DFT results

Ni5FeTe4 (Pc) by r²SCAN => V/N 18.6 Å3/atom
LiMg(SO₄)F (Imma, no. 74) by r2SCAN+U => V/N 10.8 Å3/atom